DFT results

According to r²SCAN-D4//ωB97X-D3(BJ), ScCl2⁻ formation through loss of neutral SH in DEA to gaseous ScCl2(SH) (remark: not checked against measurements) has a 0 K thermochemical limit for the reaction of 2.58 eV.
At the r²SCAN-D4//ωB97X-D3(BJ) level, the gas-phase dissociative ionization e⁻ + SnMe3(NEt2) → SnMe3⁺ + NEt2 + 2 e⁻ (remark: not checked against measurements) shows a 0 K thermochemical limit for the reaction of 8.79 eV.
According to PBE0-D3(BJ)//ωB97X-D3(BJ), the gas-phase dissociative electron attachment e⁻ + MoCl2(NCMe) → MoCl2⁻ + MeCN (NCMe: acetonitrile) (remark: not checked against measurements) has a 0 K thermochemical limit for the reaction of -0.58 eV.
According to ωB97M-V//ωB97X-D3(BJ), the gas-phase EI fragmentation SiOClBr + e⁻ → [SiOBr]⁺ + Cl + 2e⁻ (remark: not checked against measurements) has a 0 K thermochemical limit for the reaction of 13.32 eV.